Calculated properties

| Compound | Space group | Functional | Result |
|---|---|---|---|
| Bi2O2(SeO4) | Ccce | r2SCAN | shortest Se–O distance 1.65 Å; shortest Bi–O distance 2.32 Å |
| WO3 | P4/nmm | r2SCAN | shortest W–O distance 1.74 Å |
| MgAu2HF11 | P21/c | r2SCAN+rVV10 | shortest H–F distance 0.98 Å; shortest Au–F distance 1.88 Å; shortest Mg–F distance 1.95 Å |
| HfTi2N2 | Immm | r2SCAN | shortest Ti–N distance 2.07 Å; shortest Hf–N distance 2.22 Å |
| Gd3RuO7 | Cmc21 | r2SCAN | shortest Ru–O distance 1.91 Å; shortest Gd–O distance 2.25 Å |
| MnV2TeO7 | P-1 | r2SCAN+U | shortest V–O distance 1.65 Å; shortest Te–O distance 1.87 Å; shortest Mn–O distance 2.08 Å |
| CaFeF5 | P21/c | r2SCAN+U | shortest Fe–F distance 1.87 Å; shortest Ca–F distance 2.22 Å |
| C14H14Cl2CuN2 | P-1 | r2SCAN+rVV10 | shortest H–C distance 1.08 Å; shortest N–C distance 1.29 Å; shortest C–C distance 1.39 Å; shortest N–Cu distance 1.97 Å; shortest Cu–Cl distance 2.21 Å |
| PbO | P63mc | r2SCAN+rVV10 | shortest Pb–O distance 2.24 Å |
| BaCrC | P4/nmm | r2SCAN+rVV10 | shortest Cr–C distance 2.02 Å; shortest Ba–C distance 3.31 Å |
| ZnMn4O8 | R-3m | r2SCAN | shortest Mn–O distance 1.91 Å; shortest Zn–O distance 2.11 Å |
| PaOIBr | R3m | r2SCAN+rVV10 | shortest Pa–O distance 2.23 Å; shortest O–Br distance 3.09 Å; shortest Pa–I distance 3.26 Å |